1. Rh2GeAs (space group P21/m): r²SCAN interband ε2 at 3 eV 17, interband ε2 at 5 eV 13
2. Sc5AuSe4 (space group #87): r²SCAN interband ε2 at 3 eV 3.2, interband ε2 at 5 eV 7.9
3. GdRuSi (space group P4/nmm): r²SCAN interband ε2 at 0.5 eV 27, interband ε2 at 0.75 eV 29, interband ε2 at 1 eV 23, interband ε2 at 1.25 eV 21, interband ε2 at 1.5 eV 17, interband ε2 at 2 eV 15
4. Ni2Ca2Ge2N (space group #12): r²SCAN interband ε2 at 3 eV 8.9, interband ε2 at 5 eV 5.8
5. VCrNiIr (space group Pmmm): r²SCAN interband ε2 at 0.5 eV 48, interband ε2 at 0.75 eV 44, interband ε2 at 1 eV 38, interband ε2 at 1.25 eV 36, interband ε2 at 1.5 eV 39, interband ε2 at 2 eV 44
6. Pd7La3Si4 (space group #12): r²SCAN interband ε2 at 0.5 eV 69, interband ε2 at 0.75 eV 44, interband ε2 at 1 eV 30, interband ε2 at 1.25 eV 24, interband ε2 at 1.5 eV 21, interband ε2 at 2 eV 17
7. Cu5Y4La (space group #123): r²SCAN interband ε2 at 0.5 eV 53, interband ε2 at 0.75 eV 44, interband ε2 at 1 eV 33, interband ε2 at 1.25 eV 17, interband ε2 at 1.5 eV 8.5, interband ε2 at 2 eV 7.1
8. RuRh3 (space group Pm-3m): r²SCAN interband ε2 at 3 eV 17, interband ε2 at 5 eV 3.8
9. Pt2V4CN (space group #164): r²SCAN interband ε2 at 0.5 eV 82, interband ε2 at 0.75 eV 51, interband ε2 at 1 eV 45, interband ε2 at 1.25 eV 37, interband ε2 at 1.5 eV 35, interband ε2 at 2 eV 38
10. SnGa3Pt2Sr2 (space group #8): r²SCAN interband ε2 at 0.5 eV 50, interband ε2 at 0.75 eV 46, interband ε2 at 1 eV 28, interband ε2 at 1.25 eV 20, interband ε2 at 1.5 eV 22, interband ε2 at 2 eV 13
11. AuNi4La2Si3 (space group #115): r²SCAN interband ε2 at 0.5 eV 70, interband ε2 at 0.75 eV 37, interband ε2 at 1 eV 28, interband ε2 at 1.25 eV 17, interband ε2 at 1.5 eV 16, interband ε2 at 2 eV 19
12. Ga3AgSc4 (space group #123): r²SCAN interband ε2 at 0.5 eV 30, interband ε2 at 0.75 eV 16, interband ε2 at 1 eV 23, interband ε2 at 1.25 eV 37, interband ε2 at 1.5 eV 30, interband ε2 at 2 eV 21
13. Pt2Sn3 (space group P63/mmc): r²SCAN interband ε2 at 3 eV 15, interband ε2 at 5 eV 8.4
14. GaPdIrTi (space group #119): r²SCAN interband ε2 at 0.5 eV 39, interband ε2 at 0.75 eV 32, interband ε2 at 1 eV 33, interband ε2 at 1.25 eV 30, interband ε2 at 1.5 eV 31, interband ε2 at 2 eV 23
15. LaPt3Ge (space group P4mm): r²SCAN interband ε2 at 3 eV 13, interband ε2 at 5 eV 7.6
16. Co2Mg5La4 (space group #10): r²SCAN interband ε2 at 3 eV 9.7, interband ε2 at 5 eV 4.0